Relaxed structures from a DFT study of interstitial H near the interface of SiO2 on the polar faces of 4H-SiC (model 3)

They can include metastable forms and reference structures, such as a clean host or a free molecule. Learned potentials proposed many of the starting structures, and made any amorphous part.

A periodic cell (C91H9O62Si119, net moment 1 μB), relaxed in r2SCAN:
281
Lattice="11.0972 0 0 -0.4268 11.089 0 -0.2774 0.1456 26.3739" pbc="T T T"
C 4.129 4.495 0.593
C 3.278 7.482 0.577
C 0.042 0.05 0.731
C 8.036 0.786 0.658
C 5.034 1.523 0.685
C 1.965 2.181 0.738
C 10.135 3.009 0.715
C 7.14 3.761 0.666
C 1.16 5.217 0.731
C 6.318 6.706 0.745
C 5.513 9.642 0.663
C 9.303 5.962 0.78
C 0.338 8.169 0.777
C 8.514 8.982 0.807
C 2.418 10.406 0.823
Si 3.722 2.75 1.221
Si 9.776 1.26 1.26
Si 6.743 2.024 1.297
Si 0.732 3.494 1.322
Si 8.854 4.238 1.309
Si 5.855 4.979 1.292
Si 2.871 5.736 1.253
Si 8.035 7.201 1.327
Si 5.018 7.937 1.287
Si 4.193 10.881 1.267
Si -0.099 6.451 1.354
Si 2.034 8.654 1.36
Si 10.235 9.443 1.391
Si 7.178 10.181 1.357
Si 1.63 0.54 1.603
C 9.737 1.27 3.186
C 6.735 2.016 3.187
C 3.731 2.756 3.151
C 0.755 3.492 3.216
C 8.862 4.23 3.204
C 5.867 4.975 3.183
C 2.892 5.724 3.167
C -0.089 6.452 3.238
C 8.024 7.211 3.215
C 5.017 7.935 3.186
C 2.047 8.659 3.247
C 7.172 10.158 3.229
C 4.177 10.882 3.184
C 10.184 9.419 3.269
C 1.622 0.537 3.394
Si 6.309 0.292 3.837
Si 8.447 2.502 3.826
Si 5.445 3.25 3.808
Si 2.467 3.994 3.816
Si 10.573 4.729 3.849
Si 7.585 5.469 3.825
Si 4.592 6.209 3.82
Si 6.732 8.426 3.837
Si 3.751 9.163 3.848
Si 3.353 1.042 3.87
Si 0.319 1.786 3.893
Si 1.618 6.937 3.859
Si 9.734 7.688 3.864
Si 0.776 9.879 3.93
Si 8.887 10.646 3.86
C 6.313 0.287 5.732
C 8.448 2.503 5.727
C 5.454 3.248 5.71
C 2.473 3.99 5.723
C 10.582 4.729 5.745
C 7.588 5.467 5.724
C 4.598 6.208 5.72
C 6.733 8.419 5.733
C 3.751 9.166 5.746
C 3.343 1.037 5.757
C 0.331 1.778 5.774
C 1.62 6.941 5.754
C 9.73 7.683 5.755
C 0.772 9.892 5.803
C 8.88 10.639 5.753
Si 6.735 2.015 6.345
Si 5.877 4.975 6.343
Si 1.626 0.544 6.389
Si 9.724 1.275 6.377
Si 3.754 2.764 6.361
Si 0.768 3.503 6.376
Si 8.873 4.234 6.351
Si 2.898 5.712 6.366
Si -0.087 6.454 6.381
Si 8.02 7.19 6.361
Si 5.026 7.928 6.362
Si 2.052 8.66 6.399
Si 10.154 9.402 6.397
Si 7.169 10.14 6.363
Si 4.185 10.888 6.376
C 6.735 2.012 8.23
C 3.75 2.76 8.246
C 8.88 4.236 8.236
C 5.876 4.975 8.233
C 8.028 7.19 8.248
C 1.627 0.543 8.279
C 9.731 1.268 8.255
C 0.774 3.501 8.266
C 2.894 5.714 8.257
C -0.082 6.46 8.274
C 5.023 7.925 8.251
C 2.049 8.664 8.288
C 10.159 9.401 8.284
C 7.172 10.131 8.252
C 4.181 10.886 8.261
Si 7.168 3.743 8.844
Si 8.017 0.773 8.863
Si 5.024 1.53 8.879
Si 2.055 2.271 8.91
Si 10.158 2.996 8.873
Si 4.163 4.479 8.881
Si 1.192 5.227 8.905
Si 9.309 5.961 8.888
Si 6.32 6.705 8.863
Si 3.32 7.428 8.914
Si 0.344 8.181 8.936
Si 8.458 8.904 8.913
Si 5.46 9.648 8.88
Si 2.477 10.39 8.907
Si -0.508 11.124 8.902
C 8.014 0.764 10.74
C 7.165 3.751 10.716
C 6.327 6.713 10.739
C 5.022 1.533 10.774
C 2.06 2.276 10.821
C 10.156 2.983 10.755
C 4.149 4.482 10.772
C 1.185 5.229 10.804
C 9.322 5.958 10.783
C 3.312 7.423 10.825
C 8.47 8.893 10.83
C 5.459 9.644 10.765
C 2.481 10.392 10.802
C -0.499 11.117 10.792
C 0.352 8.188 10.858
Si 6.747 2.028 11.333
Si 5.87 4.991 11.302
Si 1.632 0.541 11.421
Si 9.719 1.247 11.362
Si 0.751 3.505 11.406
Si 8.875 4.222 11.354
Si 8.03 7.148 11.439
Si 5.034 7.916 11.388
Si 7.169 10.129 11.388
Si 4.192 10.886 11.393
Si 3.774 2.775 11.47
Si 2.877 5.694 11.469
Si -0.078 6.46 11.462
Si 2.065 8.685 11.487
Si 10.171 9.418 11.499
C 5.831 5.018 13.11
C 9.727 1.199 13.227
C 6.766 2.027 13.177
C 8.878 4.208 13.21
C 1.647 0.57 13.306
C 0.717 3.509 13.286
C 5.034 7.894 13.262
C 7.156 10.108 13.265
C 4.214 10.889 13.275
C 2.857 5.678 13.428
C -0.063 6.466 13.379
C 8.029 7.098 13.367
C 2.096 8.713 13.427
C 3.811 2.787 13.454
C 10.179 9.43 13.467
Si 6.341 0.335 13.797
Si 0.289 1.766 13.807
Si 8.486 2.465 13.792
Si 3.386 1.024 13.919
Si 5.654 3.353 13.917
Si 10.512 4.744 13.907
Si 7.496 5.272 13.901
Si 4.608 6.168 13.873
Si 6.746 8.349 13.851
Si 2.393 3.915 14.041
Si 1.641 6.989 14.032
Si 9.723 7.663 14.013
Si 3.868 9.172 13.964
Si 8.815 10.63 13.972
Si 0.826 9.98 14.06
C 6.814 4.105 15.319
O 6.435 0.53 15.415
O 0.098 1.85 15.418
O 3.427 0.845 15.544
O 10.212 4.846 15.533
O 4.724 6.054 15.507
H 9.709 7.642 15.496
O 6.7 8.244 15.479
O 4.239 9.18 15.597
O 8.489 10.706 15.607
O 2.04 3.641 15.675
O 1.714 7.19 15.673
O 1.022 10.237 15.706
H 7.522 3.431 15.812
H 6.291 4.605 16.11
Si 7.147 11.122 16.448
Si 0.996 2.64 16.502
Si 5.56 8.783 16.501
Si 2.396 0.167 16.591
Si 10.488 4.872 17.122
Si 4.628 6.14 17.115
Si 1.791 6.789 17.238
O 1.688 1.443 17.325
O 6.359 9.959 17.286
O 7.934 1.225 17.46
O -0.021 3.41 17.499
O 0.549 5.87 17.546
O 5.17 7.609 17.541
O 3.11 5.937 17.552
O 2.706 10.534 17.82
O 5.426 4.968 17.871
O 9.289 5.471 18.04
O 1.738 7.917 18.392
Si 7.585 1.705 18.944
O 6.984 3.204 18.952
Si 5.683 4.125 19.223
Si 2.555 10.533 19.433
Si 9.599 6.253 19.459
O 10.465 7.645 19.458
O 4.433 3.18 19.627
O 6.524 0.705 19.673
Si 0.863 8.239 19.729
O 8.97 1.678 19.786
O 3.806 9.61 19.921
O 1.124 9.849 19.86
O 8.148 6.651 20.025
O 3.044 0.94 20.066
O 5.969 5.186 20.408
O 10.405 5.153 20.358
O 5.854 7.852 20.511
Si 3.827 2.181 20.763
Si 6.75 6.542 20.815
Si 4.761 8.93 21.035
O 1.347 7.626 21.163
Si 6.269 0.605 21.285
Si 9.034 1.708 21.395
O 5.015 1.544 21.665
O 5.577 10.159 21.729
O 2.906 3.046 21.762
Si 10.345 4.496 21.833
O 9.396 3.194 21.875
O 10.112 0.663 21.984
O 7.589 1.233 21.982
O 2.779 5.7 22.088
O 3.801 8.132 22.052
Si 2.454 7.277 22.295
O 7.097 6.412 22.396
O 0.683 4.143 22.459
Si 2.286 4.255 22.629
O 9.642 5.59 22.77
O 8.748 9.635 23.246
Si 8.256 6.01 23.438
Si 9.503 11.061 23.427
O 2.008 7.596 23.859
O -0.123 11.03 24.095
O 2.708 4.191 24.208
O 8.671 7.283 24.325
Si 8.062 8.747 24.415
O 9.031 0.832 24.45
O 7.782 4.908 24.493
O 6.455 8.622 24.508
O 5.287 4.138 24.597
O 7.144 2.429 24.654
O 4.081 6.408 24.744
O 3.961 9.112 24.677
O 5.959 11.105 24.655
Si 3.169 7.732 25.042
Si 3.924 4.825 25.1
Si 7.595 0.99 25.179
Si 6.765 3.877 25.187
Si 5.387 9.674 25.181
Si 0.827 0.391 25.547
O 1.37 1.964 25.69
O 8.541 9.451 25.782
O 1.749 10.543 25.772
H 4.765 1.652 25.96
H 9.891 3.179 25.99
H 0.831 5.356 26.006
H 6.057 6.85 26.023
H 9.063 6.119 26.066
H 0.06 8.324 26.053

A periodic cell (C91H9O62Si119, charge +2, net moment 1 μB), relaxed in r2SCAN:
281
Lattice="11.0972 0 0 -0.4268 11.089 0 -0.2774 0.1456 26.3739" pbc="T T T"
C 4.124 4.501 0.592
C 3.271 7.495 0.575
C 0.026 0.044 0.735
C 8.026 0.785 0.658
C 5.03 1.529 0.68
C 1.971 2.153 0.711
C 10.13 3.003 0.714
C 7.135 3.762 0.664
C 1.16 5.208 0.728
C 6.308 6.708 0.744
C 5.506 9.646 0.663
C 9.296 5.963 0.776
C 0.329 8.169 0.769
C 8.502 8.976 0.798
C 2.42 10.435 0.803
Si 3.727 2.765 1.224
Si 9.749 1.261 1.269
Si 6.739 2.031 1.296
Si 0.706 3.502 1.338
Si 8.841 4.243 1.31
Si 5.85 4.983 1.292
Si 2.867 5.742 1.258
Si 8.022 7.2 1.329
Si 5.011 7.943 1.289
Si 4.203 10.89 1.274
Si -0.113 6.449 1.356
Si 2.014 8.646 1.366
Si 10.21 9.433 1.397
Si 7.168 10.182 1.356
Si 1.583 0.533 1.628
C 3.717 2.76 3.149
C 9.726 1.273 3.19
C 6.724 2.02 3.187
C 0.748 3.491 3.217
C 8.854 4.233 3.204
C 5.857 4.979 3.183
C 2.882 5.731 3.168
C -0.098 6.456 3.238
C 8.014 7.212 3.216
C 5.007 7.94 3.186
C 2.036 8.672 3.243
C 7.162 10.16 3.229
C 4.165 10.889 3.185
C 10.173 9.422 3.27
C 1.608 0.541 3.404
Si 6.299 0.298 3.838
Si 8.432 2.508 3.83
Si 5.436 3.256 3.81
Si 2.459 4.002 3.823
Si 7.572 5.473 3.829
Si 4.583 6.215 3.823
Si 6.72 8.429 3.838
Si 3.344 1.049 3.876
Si 0.3 1.792 3.906
Si 10.558 4.736 3.854
Si 1.608 6.941 3.863
Si 9.719 7.691 3.871
Si 3.744 9.169 3.85
Si 0.759 9.881 3.942
Si 8.872 10.65 3.865
C 6.297 0.293 5.73
C 8.434 2.51 5.728
C 5.438 3.254 5.711
C 2.458 3.999 5.727
C 10.57 4.737 5.747
C 7.576 5.472 5.727
C 4.585 6.214 5.721
C 6.72 8.425 5.733
C 3.737 9.172 5.745
C 3.326 1.046 5.762
C 0.318 1.787 5.781
C 1.61 6.951 5.755
C 9.718 7.693 5.761
C 0.761 9.901 5.809
C 8.868 10.647 5.756
Si 6.719 2.02 6.344
Si 5.863 4.98 6.342
Si 1.611 0.553 6.402
Si 9.71 1.284 6.381
Si 3.739 2.774 6.366
Si 0.755 3.513 6.386
Si 8.86 4.239 6.352
Si 2.888 5.719 6.372
Si -0.096 6.464 6.383
Si 8.006 7.197 6.361
Si 5.012 7.934 6.363
Si 2.041 8.669 6.405
Si 10.144 9.415 6.403
Si 7.152 10.148 6.358
Si 4.169 10.892 6.375
C 6.716 2.018 8.229
C 8.867 4.244 8.239
C 5.862 4.981 8.234
C 7.152 10.143 8.243
C 1.605 0.556 8.295
C 9.716 1.283 8.259
C 3.73 2.774 8.252
C 0.756 3.513 8.28
C 2.882 5.72 8.268
C -0.091 6.472 8.277
C 8.013 7.201 8.25
C 5.007 7.931 8.253
C 2.033 8.673 8.293
C 10.149 9.423 8.291
C 4.159 10.889 8.257
Si 7.152 3.749 8.834
Si 10.99 0.061 8.928
Si 8.007 0.781 8.853
Si 4.997 1.532 8.866
Si 2.038 2.283 8.923
Si 10.141 3.005 8.883
Si 4.155 4.488 8.892
Si 1.18 5.237 8.916
Si 9.301 5.971 8.875
Si 6.301 6.708 8.857
Si 3.303 7.437 8.919
Si 0.329 8.195 8.94
Si 8.445 8.927 8.89
Si 5.441 9.656 8.875
Si 2.454 10.4 8.915
C 8.001 0.77 10.723
C 4.982 1.528 10.749
C 7.154 3.746 10.71
C 6.313 6.709 10.745
C -0.115 0.075 10.841
C 2.04 2.294 10.835
C 10.138 2.999 10.781
C 4.151 4.491 10.805
C 1.175 5.241 10.819
C 9.314 5.974 10.774
C 3.293 7.431 10.83
C 8.463 8.934 10.795
C 5.439 9.646 10.762
C 2.446 10.405 10.81
C 0.331 8.207 10.864
Si 6.709 2 11.272
Si 8.863 4.236 11.326
Si 5.877 4.975 11.314
Si 8.032 7.209 11.34
Si 1.604 0.564 11.447
Si 9.658 1.29 11.437
Si 0.738 3.521 11.43
Si 5.012 7.919 11.386
Si 7.149 10.144 11.369
Si 4.162 10.884 11.391
Si 3.757 2.772 11.476
Si 2.868 5.706 11.486
Si -0.083 6.478 11.47
Si 2.045 8.697 11.495
Si 10.157 9.449 11.504
C 6.696 1.962 13.071
C 8.85 4.258 13.229
C 5.897 4.975 13.2
C 7.144 10.115 13.24
C 1.604 0.602 13.331
C 0.696 3.528 13.311
C 8.054 7.22 13.27
C 5.023 7.875 13.259
C 4.18 10.872 13.274
C 9.598 1.311 13.366
C 2.867 5.676 13.444
C -0.067 6.488 13.396
C 2.075 8.721 13.431
C 3.797 2.786 13.457
Si 7.589 5.503 13.526
C 10.166 9.48 13.465
Si 6.313 0.301 13.771
Si 6.718 8.39 13.823
Si 3.361 1.022 13.931
Si 0.231 1.802 13.865
Si 8.223 2.598 13.904
Si 5.65 3.237 13.916
Si 10.515 4.768 13.937
Si 4.622 6.148 13.896
Si 9.744 7.721 14.002
Si 3.845 9.155 13.974
Si 8.78 10.66 13.998
Si 2.386 3.916 14.063
Si 1.655 7 14.054
Si 0.815 10.005 14.078
C 7.011 3.24 15.322
O 6.448 0.435 15.391
O 6.706 8.21 15.44
O 3.434 0.839 15.55
O 0.08 1.875 15.474
O 4.849 5.9 15.49
H 9.635 7.661 15.477
O 10.18 4.819 15.55
O 4.233 9.109 15.599
O 8.474 10.629 15.628
O 2.049 3.633 15.688
O 1.786 7.197 15.684
O 1.022 10.245 15.719
H 7.26 4.21 15.775
H 6.81 2.569 16.146
Si 1.014 2.643 16.547
Si 5.556 8.692 16.494
Si 7.126 11.02 16.467
Si 2.412 0.161 16.612
Si 10.505 4.877 17.141
Si 4.698 5.999 17.094
Si 1.866 6.75 17.245
O 1.712 1.44 17.347
O 6.329 9.868 17.295
O 7.919 1.119 17.475
O 0.011 3.428 17.54
O 3.162 5.837 17.497
O 0.573 5.886 17.493
O 5.217 7.483 17.505
O 5.509 4.81 17.791
O 2.742 10.521 17.82
O 9.311 5.484 18.049
O 1.846 7.845 18.428
Si 7.613 1.613 18.966
O 7.048 3.124 18.979
Si 5.747 4.057 19.205
O 10.517 7.646 19.42
Si 2.597 10.517 19.438
Si 9.632 6.271 19.465
O 4.487 3.142 19.641
O 6.542 0.635 19.702
Si 0.916 8.215 19.721
O 9.011 1.574 19.779
O 1.166 9.824 19.837
O 3.845 9.597 19.93
O 8.191 6.687 20.039
O 3.079 0.921 20.076
O 6.023 5.179 20.33
O 10.438 5.172 20.363
O 5.868 7.833 20.514
Si 3.867 2.155 20.778
Si 6.778 6.53 20.794
Si 4.783 8.909 21.052
O 1.357 7.613 21.172
Si 6.295 0.565 21.316
Si 9.065 1.677 21.384
O 5.047 1.515 21.69
O 2.945 3.029 21.773
O 9.409 3.18 21.819
Si 10.364 4.479 21.819
O 5.596 10.125 21.775
O 10.153 0.66 22.006
O 7.627 1.199 21.992
O 2.791 5.683 22.1
O 3.815 8.113 22.066
Si 2.466 7.261 22.294
O 0.697 4.107 22.448
O 7.103 6.363 22.378
Si 2.299 4.234 22.622
O 9.658 5.549 22.785
O 8.724 9.633 23.244
Si 8.266 5.987 23.424
Si 9.496 11.045 23.427
O 2.009 7.585 23.862
O -0.128 10.984 24.112
O 2.702 4.181 24.215
O 8.67 7.272 24.304
Si 8.052 8.73 24.407
O 9.051 0.823 24.475
O 7.786 4.91 24.507
O 6.445 8.607 24.524
O 5.284 4.127 24.601
O 7.153 2.427 24.654
O 3.947 9.123 24.686
O 5.966 11.101 24.655
O 4.089 6.407 24.757
Si 3.171 7.728 25.028
Si 3.921 4.822 25.089
Si 7.6 0.988 25.171
Si 6.766 3.876 25.179
Si 5.383 9.675 25.173
Si 0.782 0.377 25.552
O 1.394 1.947 25.713
O 8.541 9.43 25.779
O 1.773 10.615 25.794
H 4.762 1.657 25.955
H 9.882 3.178 25.989
H 0.827 5.345 26.003
H 6.05 6.853 26.023
H 0.043 8.32 26.045
H 9.05 6.126 26.06

A periodic cell (C91H9O62Si119, net moment 1 μB), relaxed in r2SCAN:
281
Lattice="11.0972 0 0 -0.4268 11.089 0 -0.2774 0.1456 26.3739" pbc="T T T"
C 4.117 4.498 0.592
C 3.267 7.487 0.579
C 0.032 0.054 0.741
C 8.026 0.79 0.663
C 5.023 1.527 0.689
C 1.953 2.185 0.743
C 10.123 3.013 0.72
C 7.13 3.768 0.665
C 1.147 5.222 0.734
C 5.504 9.647 0.668
C 9.29 5.969 0.784
C 6.306 6.711 0.75
C 0.326 8.174 0.782
C 8.503 8.985 0.812
C 2.41 10.411 0.835
Si 3.71 2.753 1.224
Si 9.765 1.264 1.266
Si 6.731 2.03 1.299
Si 0.719 3.499 1.326
Si 8.842 4.244 1.312
Si 5.843 4.983 1.294
Si 2.859 5.741 1.254
Si 8.022 7.206 1.334
Si 5.005 7.943 1.291
Si 4.184 10.885 1.274
Si -0.112 6.457 1.358
Si 2.022 8.658 1.366
Si 10.222 9.447 1.398
Si 7.167 10.186 1.362
Si 1.619 0.545 1.612
C 9.721 1.275 3.192
C 6.719 2.022 3.19
C 3.716 2.76 3.155
C 0.739 3.498 3.22
C 8.846 4.236 3.207
C 5.851 4.979 3.185
C 2.878 5.729 3.168
C -0.105 6.459 3.242
C 8.008 7.216 3.222
C 5.002 7.94 3.19
C 7.157 10.163 3.234
C 4.162 10.887 3.192
C 2.033 8.664 3.253
C 10.169 9.424 3.275
C 1.607 0.542 3.403
Si 6.294 0.298 3.843
Si 8.431 2.508 3.829
Si 5.429 3.255 3.812
Si 2.452 3.999 3.819
Si 7.568 5.474 3.83
Si 4.577 6.214 3.824
Si 6.715 8.432 3.843
Si 3.337 1.047 3.878
Si 0.302 1.791 3.898
Si 10.556 4.735 3.851
Si 1.604 6.942 3.863
Si 9.717 7.694 3.872
Si 3.736 9.167 3.855
Si 0.76 9.883 3.936
Si 8.871 10.651 3.866
C 6.294 0.293 5.739
C 8.428 2.51 5.73
C 5.435 3.254 5.715
C 2.455 3.997 5.725
C 10.561 4.737 5.745
C 7.568 5.473 5.728
C 4.58 6.213 5.725
C 6.713 8.426 5.74
C 3.322 1.042 5.766
C 0.31 1.783 5.778
C 1.605 6.946 5.757
C 9.71 7.691 5.764
C 3.734 9.169 5.753
C 0.752 9.894 5.809
C 8.86 10.644 5.759
Si 6.716 2.021 6.35
Si 5.859 4.98 6.349
Si 1.601 0.545 6.394
Si 9.702 1.281 6.38
Si 3.735 2.77 6.367
Si 0.747 3.512 6.373
Si 8.853 4.241 6.354
Si 2.881 5.716 6.371
Si -0.103 6.461 6.382
Si 7.997 7.197 6.367
Si 5.008 7.931 6.372
Si 2.034 8.665 6.405
Si 10.134 9.41 6.407
Si 7.148 10.147 6.372
Si 4.165 10.891 6.382
C 6.713 2.018 8.235
C 8.859 4.246 8.238
C 5.857 4.979 8.239
C 1.593 0.542 8.284
C 9.701 1.275 8.257
C 3.726 2.767 8.253
C 0.749 3.512 8.257
C 2.878 5.719 8.264
C -0.097 6.472 8.273
C 8.001 7.198 8.255
C 5.005 7.925 8.266
C 2.03 8.669 8.295
C 10.133 9.413 8.297
C 7.148 10.139 8.263
C 4.156 10.887 8.266
Si 7.145 3.748 8.849
Si 10.975 0.051 8.923
Si 7.992 0.783 8.876
Si 5.002 1.53 8.878
Si 2.019 2.272 8.892
Si 10.136 2.999 8.866
Si 4.15 4.487 8.894
Si 1.175 5.234 8.905
Si 9.292 5.978 8.878
Si 6.299 6.699 8.885
Si 3.299 7.433 8.925
Si 0.323 8.194 8.94
Si 8.432 8.911 8.924
Si 5.437 9.65 8.89
Si 2.45 10.397 8.914
C 10.135 2.989 10.741
C 7.157 3.751 10.722
C 7.978 0.775 10.758
C 4.992 1.53 10.767
C 2.005 2.271 10.779
C 4.145 4.483 10.794
C 1.172 5.237 10.806
C 9.314 5.987 10.759
C 6.306 6.694 10.774
C 3.292 7.428 10.838
C 8.44 8.901 10.84
C 5.433 9.641 10.776
C 2.446 10.402 10.811
C 10.533 11.146 10.833
C 0.33 8.213 10.859
Si 6.709 2.036 11.343
Si 8.885 4.251 11.305
Si 1.582 0.549 11.422
Si 9.652 1.293 11.426
Si 3.705 2.757 11.41
Si 0.725 3.508 11.391
Si 5.875 4.961 11.367
Si 8.016 7.151 11.447
Si 5.016 7.911 11.405
Si 7.14 10.136 11.401
Si 4.164 10.884 11.397
Si 2.868 5.696 11.48
Si -0.088 6.483 11.451
Si 2.043 8.693 11.499
Si 10.136 9.433 11.514
C 8.935 4.271 13.117
C 6.694 2.045 13.191
C 5.868 4.934 13.223
C 1.569 0.569 13.306
C 9.594 1.309 13.349
C 3.658 2.736 13.311
C 0.693 3.514 13.268
C 5.026 7.875 13.28
C 7.127 10.116 13.276
C 4.183 10.882 13.282
C 2.869 5.667 13.447
C -0.054 6.505 13.359
C 8.022 7.101 13.375
C 2.08 8.718 13.444
C 10.139 9.459 13.48
Si 6.311 0.34 13.811
Si 0.222 1.794 13.83
Si 5.383 3.226 13.835
Si 3.311 1.003 13.881
Si 8.316 2.696 13.892
Si 10.547 4.782 13.869
Si 7.586 5.25 13.925
Si 4.637 6.136 13.898
Si 6.739 8.352 13.859
Si 2.356 3.902 14.012
Si 1.65 6.99 14.047
Si 9.715 7.682 14.014
Si 3.856 9.159 13.983
Si 8.768 10.668 14.003
Si 0.79 9.983 14.07
O 6.43 0.529 15.428
O 0.079 1.867 15.443
C 7.707 3.872 15.352
O 3.393 0.868 15.508
O 10.414 4.922 15.514
O 4.867 6.002 15.507
H 9.715 7.644 15.497
O 6.716 8.268 15.486
O 4.236 9.145 15.619
O 8.463 10.691 15.641
O 2.061 3.609 15.651
O 1.752 7.156 15.694
O 1.014 10.24 15.715
H 6.798 3.599 15.89
H 8.459 4.068 16.102
Si 1.012 2.639 16.507
Si 5.567 8.758 16.519
Si 7.121 11.105 16.475
Si 2.402 0.173 16.583
Si 10.601 4.913 17.118
Si 4.755 6.07 17.103
O 1.694 1.439 17.332
Si 1.907 6.762 17.258
O 6.327 9.953 17.315
O 7.925 1.22 17.465
O 0.004 3.422 17.502
O 3.227 5.895 17.531
O 5.251 7.553 17.549
O 0.688 5.833 17.633
O 5.57 4.872 17.791
O 2.757 10.554 17.794
O 9.378 5.542 17.987
O 1.86 7.903 18.403
Si 7.633 1.68 18.965
O 7.09 3.199 19.034
Si 5.771 4.117 19.205
Si 9.655 6.302 19.425
O 10.536 7.682 19.415
Si 2.616 10.555 19.41
O 4.51 3.189 19.615
O 6.552 0.699 19.688
Si 0.939 8.252 19.706
O 9.03 1.598 19.781
O 1.188 9.863 19.828
O 3.864 9.637 19.908
O 3.103 0.962 20.044
O 8.197 6.702 19.979
O 6.005 5.242 20.34
O 10.426 5.197 20.345
O 5.909 7.896 20.51
Si 3.881 2.202 20.748
Si 6.802 6.578 20.776
Si 4.802 8.955 21.037
O 1.385 7.645 21.153
Si 6.302 0.62 21.302
Si 9.079 1.697 21.387
O 5.052 1.567 21.673
O 2.949 3.072 21.733
O 9.438 3.199 21.816
Si 10.374 4.51 21.806
O 5.601 10.18 21.757
O 10.146 0.664 22.009
O 7.629 1.25 21.984
O 3.836 8.148 22.041
O 2.817 5.717 22.081
Si 2.489 7.294 22.286
O 0.717 4.155 22.416
O 7.145 6.407 22.354
Si 2.317 4.27 22.606
O 9.671 5.571 22.781
O 8.734 9.641 23.251
Si 8.277 6.004 23.425
Si 9.503 11.058 23.444
O 2.023 7.608 23.845
O -0.127 11.007 24.115
O 2.714 4.196 24.192
O 8.675 7.282 24.312
Si 8.057 8.742 24.418
O 9.034 0.837 24.464
O 7.778 4.909 24.477
O 6.45 8.615 24.517
O 5.285 4.145 24.596
O 7.139 2.431 24.657
O 3.96 9.12 24.68
O 5.965 11.103 24.657
O 4.079 6.414 24.752
Si 3.167 7.739 25.042
Si 3.919 4.83 25.098
Si 7.594 0.994 25.184
Si 6.763 3.883 25.184
Si 5.386 9.676 25.186
Si 0.82 0.39 25.559
O 1.359 1.965 25.696
O 8.535 9.444 25.786
O 1.744 10.547 25.783
H 4.753 1.653 25.964
H 9.879 3.182 25.995
H 0.815 5.361 26.009
H 6.047 6.856 26.029
H 9.048 6.13 26.069
H 0.049 8.332 26.058
